Formula & Symmetry & Case & Functional & Remark & Result & expt. \\
\hline
diamond (C) & - & - & optB88-vdW & without LO-TO splitting & maximum zone-center phonon frequency (no LO-TO splitting) 1283 1/cm & highest zone-centre phonon = 1332 cm⁻¹ (diamond, single crystal, T2g, Raman) \\
TaTiN & P4/nmm, tetragonal & +0.5% (100) biaxial strain & PBE & - & unit-cell parameter c 8.114 Å; mass density 10.48 g/cm³; mean distance to the closest neighbouring atom 2.221 Å; shortest bond length from Ti to its first coordination sphere 2.259 Å; d_max from Ti to its first coordination shell 2.259 Å & - \\
CuMnF5 & P2_1/c, monoclinic & - & r2SCAN & - & maximum local spin moment 3.820 μB & - \\
TaTiC2 & P4/mmm, tetragonal & [100] axis strained uniaxially by +2.4% & PBE & - & density of electronic states g(E) within roughly 0.2 eV on either side of the Fermi level 0.304 states/eV per atom; Fermi-surface average of vF 6.869 10⁵ m/s; E(ε) − E(0) 9.020 meV/atom; uniaxial normal stress (compression negative) 11.25 GPa & - \\